Calculated properties

Compound  Symmetry  System  Method  Result
trigonal Li2Nb2Se3S  P3m1  under uniaxial strain of +3% in the [11-20] direction  DFT (r2SCAN)  theoretical bandgap 0.70 eV
monoclinic ordered Sn0.25Ge0.125Si0.625  Pm  -  DFT (PBEsol)  length of lattice vector a 7.019 angstrom; b 4.058 angstrom; length of lattice vector c 7.051 angstrom; calculated density 3.953 g/cm^3; mean NN distance 2.412 angstrom; lattice angle β of the conventional cell 109.6 deg